Calculated properties

trirubidium hydrogen diselenate (C2/c) | r2SCAN+rVV10 | net magnetization: 0.00 Bohr magnetons per atom
GeBr2Cl (C2/m) | r2SCAN+D4 | net magnetization: 0.00 Bohr magnetons per atom
SmHg3 (Pm-3m) | r2SCAN meta-GGA (remark: 4f moments left out) | net magnetization: 0.00 Bohr magnetons per atom
CoRhGe (Cmcm) | GGA-PBEsol | net magnetization: 0.00 Bohr magnetons per atom
Cs2Pb(SeO3)2 (R-3m) | HSE06 hybrid DFT | net magnetization: 0.00 Bohr magnetons per atom
TlMoF4 (Immm) | r2SCAN meta-GGA | net magnetization: 0.00 Bohr magnetons per atom
ordered Zr0.5Ti0.5As (P6_3mc) | r2SCAN meta-GGA | net magnetization: 0.00 Bohr magnetons per atom
Cs2NaScCl6 (R-3m) | r2SCAN+rVV10 | net magnetization: 0.00 Bohr magnetons per atom